amorphous gallium-zinc oxide (5:1 Ga:Zn), O atom (bonded to 2 Ga and 1 Zn; 3.32 Å from the defect) at an O vacancy holding one H (charge +1; as H on metal; the missing O was bonded to 3 Ga; nearest metals Ga at 1.6 Å, Ga at 2.0 Å, Ga at 3.0 Å, Ga at 3.1 Å and Zn at 3.3 Å) by LAK on r2SCAN geometries (remark: such values missed their lab check; a learned potential made the glass; includes a lasting rearrangement of the glass) → quadrupole coupling C_Q of ¹⁷O 5.00 MHz
aluminum (Al) (space group Fm-3m), W_Al-O_i pair, cell with 108 lattice sites, defect–defect distance 4.31 Å, 1 bridging host atom, O 4-fold coordinated to Al by RPBE on rescaled r2SCAN geometries (remark: not checked against measurements; may not be converged with the k-mesh) → binding energy (positive if they attract) 0.038 eV
clean (111) surface of palladium, W atom (in Cl4W; bonded to 4 Cl, and to 4 Pd of the surface) of the adsorbed product of the step WCl5 → WCl4* + Cl*, θ = 0.95 nm⁻² by RPBE ΔSCF on r2SCAN+rVV10 geometries (remark: its lab check passed, but had no case like this; its calibration, in a metal, may not carry over; the product may have lower forms; less sure for a transition metal in a compound) → core-level W 4f7/2 binding energy (from the Fermi level, calibrated to one measured line) 32.62 eV
ZnF2(110) with one added ZnF2 unit, added Zn atom (originally bonded to 5 F) carrying 2 PMe3, 1.65 nm² cell by r2SCAN+rVV10 (remark: a state may be metastable) → Bader charge of the Zn atom 1.08 e, total Bader charge of the ligands 0.62 e, outward displacement of the Zn atom 1.21 Å, length of the Zn atom's shortest bond to the surface 1.91 Å, number of the Zn atom's remaining bonds to the surface 2
ferroelectric orthorhombic hafnium oxide, Sc–F complex (Sc_{Hf}–F_{O}), most stable geometry for each charge state by DFT-r2SCAN (remark: not checked against measurements) → relaxation volume (charge 0) 0.4 Å³, slope of the formation energy with tensile biaxial strain in the (001) plane (charge 0) 8 meV/%, slope of the formation energy with tensile strain under uniaxial stress along [100] (charge 0) 4 meV/%
B1-MgO/B1-ZnO (110) superlattice, 2 and 1 cation planes in turn, stress-free, space group Immm by DFT-PBEsol (remark: not checked against measurements) → lowest zone-center optical phonon (24-atom cell, no LO-TO splitting) 111 cm-1, highest zone-center optical phonon (24-atom cell, no LO-TO splitting) 624 cm-1
SiO2(101) (α-cristobalite) terminated by 2.4 OH and 2.4 trimethylsilyloxy groups per nm², band of the Si-O stretch of OH bonded to Si (mixed with the motion of the slab's own bonds; one mode per cell) at the reacting site before the step O-H* + SiMe3(NMe2) → O-SiMe3* + HNMe2, cell area 1.6 nm² by DFT-PBEsol (remark: such values missed their lab check in r2SCAN+rVV10; one of several forms of this termination) → harmonic wavenumber 937 cm-1
first transition state in the aqueous cleavage of the Si-O bond of Si(OH)3-OSi(CH3)3 (a cluster model of a silylated oxide or low-k film) by water, 3 further explicit waters, in pure water, associative path; at this point: Si-O forms and 2 H transfers by ωB97M-V/SMD//B3LYP-D4 → Si-O Wiberg bond order (bond to the leaving group) 0.59, intrinsic atomic orbital charge on the central Si 1.86 e, intrinsic atomic orbital charge on the leaving O -1.03 e, Si-O Wiberg bond order (forming bond) 0.51
fluorinated wurtzite ZnO(10-10) slab, 11.9 F per nm², C atom (bonded to 3 H and O) of intact adsorbed MeOH, θ = 0.75 nm⁻² by PBEsol ΔSCF on r2SCAN+rVV10 geometries (remark: not checked against measurements; the surface is metastable, as it has a lower form) → core-level C 1s binding-energy shift (relative to C bonded to 3 H and O in gaseous MeOH) -0.14 eV
interstitial C near the interface of SiO2 on 4H-SiC(1-100), 1.1 Å into the amorphous SiO2 from interface 1, bonded to 1 C + 1 O at charge +2, bonded to 1 O at charge -2 by TASK (remark: one site in one model; one charge is only metastable; includes a wider rearrangement of the stack; its rebonding leaves an atom further out short of a bond; the same calculation in HSE06 missed its lab check) → transition level above valence band of 4H-SiC (+2/+1) -0.74 eV, transition level above valence band of 4H-SiC (-1/-2) 3.01 eV
amorphous HfO2 film on a monolayer of WS2, Hf atom (bonded to 5 O at 2.07 to 2.17 Å and 1 Hf at 3.42 Å; 1.9 Å from the defect's centre; 5.0 Å into the amorphous HfO2 from the interface) at an O vacancy (charge 0; 3.2 Å into the amorphous HfO2 from the interface) in a stack by PBEsol ΔSCF on HSE06+D3(BJ) geometries (remark: atoms' shifts narrowly missed their lab check; one small model of the interface; the frozen core made Hf's shifts 21% too large in test molecules) → core-level Hf 4f binding-energy shift (relative to the mean line inside the amorphous HfO2 without the defect) -0.41 eV, initial-state part of the Hf 4f shift (relative to the mean line inside the amorphous HfO2 without the defect) 0.06 eV, final-state (screening) part of the Hf 4f shift (relative to the mean line inside the amorphous HfO2 without the defect) -0.47 eV
m-zirconia, vacancy–Si complex (Va_{O}–Si_{Zr}), charge -1, spin 1/2, on the O site with 3 Zr at a mean 2.09 Å, about C1 symmetry, nucleus: O with 3 Zr at 2.06 to 2.15 Å, 2.95 Å from the atom with the most spin by DFT-HSE06 → net p spin on the atom (in its PAW sphere) 0.004 electrons
Nb_5 on clean ZrN(100), lowest total energy among the structures sampled, no cluster-surface reaction by DFT-PBEsol (remark: the same calculation in r2SCAN+rVV10 missed its lab check; the program warned about an electronic state) → binding energy per atom against free atoms (positive if bound) 6.22 eV
gaseous Ru(CO)4, name: tetracarbonylruthenium by binary-encounter-Bethe (BEB) theory on G0W0 levels//ωB97X-D3(BJ) (remark: not checked against measurements) → total electron-impact ionization cross section at 70 eV 17.9 Å², total electron-impact ionization cross section at 100 eV 18.1 Å², total electron-impact ionization cross section at 200 eV 15.2 Å², total electron-impact ionization cross section at 500 eV 9.42 Å², total electron-impact ionization cross section at 1000 eV 5.83 Å²
monocation [In(H3SiO4)2(H2O)5]⁺ in water solution, pentagonal bipyramidal, singlet, ligand bound by 2 O, protonated at O ×6; ligand, in any protonation state: silicate by ωB97M-V/SMD//B3LYP-D4 with no outer waters → intrinsic atomic orbital charge on In 1.57 e, mean intrinsic atomic orbital charge per H3SiO4 ligand -0.57 e, mean intrinsic atomic orbital charge per water ligand 0.11 e, intrinsic atomic orbital charge on the most positive H 0.430 e
Ag diffusion along the Σ11 (113)[1-10] symmetric tilt grain boundary in fcc Rh by RPBE (remark: the same calculation in r2SCAN missed its lab check) → segregation energy from its most stable site in bulk Rh (negative if bound) -0.34 eV
rhombohedral LaAlO3 (space group R-3c), vacancy of Al, net spin 1 μB at charge -2 and 0 μB at charge -3 by HISS (remark: one charge is never the lowest (negative U); this method missed its lab check) → transition level above valence band (-2/-3) 1.30 eV, transition level below conduction band (-2/-3) 4.86 eV
clean rutile TiO2(110) surface, reaction Ti* + TaF5(g) → [1 Ta in Ti's place, with 1 F adsorbed]* + TiF4(g) at a top Ti atom (originally bonded to 5 O), 1.15 nm² surface cell by HSE06-D3(BJ)//r2SCAN+rVV10 (remark: not checked against measurements; sensitive to the slab's thickness) → reaction energy of the conversion -0.84 eV
the aqueous cleavage of the Si-H bond of SiH2(OH)-H by OH⁻, 3 further explicit waters, etchant at 1 mol/L, associative path by LC-ωPBE-D3(BJ)/SMD//B3LYP-D4 (remark: this method missed its lab check; the change with temperature is unreliable) → log10 of the Eyring rate per bond in s⁻¹ (80 °C, 1 mol/L of etchant) 3.8
bare Ge(100), with buckled dimers (p(2×2)), Si atom (bonded to H and 3 N) of intact adsorbed SiH(NMe2)3, coverage 0.78 per nm² by HSE06 ΔSCF on r2SCAN+rVV10 geometries (remark: not checked against measurements) → core-level Si 2p3/2 binding-energy shift (relative to Si bonded to H and 3 N in gaseous SiH(NMe2)3) 1.26 eV
atomic Bi on a single PtSe2 sheet (1T polytype, isolated adatom) by HSE06//r2SCAN+rVV10 (remark: the same calculation in r2SCAN+rVV10 missed its lab check on barriers) → hopping diffusion barrier in the easiest direction 0.155 eV
wurtzite gallium nitride (space group P63mc), Sc–Mn complex (Sc_{Ga}–Mn_{Ga}), charge -1, spin 5/2, about Cs symmetry, nucleus: Ga with 4 N at 1.91 to 1.97 Å, 3.17 Å from the atom with the most spin by DD-PBE0 on HSE06 geometries → quadrupole coupling eQVzz/h of ⁶⁹Ga -12.7 MHz, net spin on the atom (in its Voronoi cell) 0.008 electrons
niobium trialuminide (NbAl3) (space group I4/mmm), Sb substituting for Al, most favorable crystallographically distinct site, rich conditions limited only by the pure elements or spontaneous vacancies, no other intermetallics or compounds included by optB86b-vdW on r2SCAN geometries (remark: not checked against measurements) → solution energy (Nb-rich, Sb from bulk Sb) 0.63 eV, solution energy (Al-rich, Sb from bulk Sb) 1.19 eV
diffusion of the interstitial H along the coincidence interface of tetragonal MoSi2(110) with Ti-terminated TiN(111), matched at 4:9 surface cells, rotated by 0.1°, TiN strained by 0.9% and 0.6% by RPBE (remark: the same calculation in r2SCAN missed its lab check; an idealized interface) → segregation energy from the same defect in bulk MoSi2 (negative if bound) -1.23 eV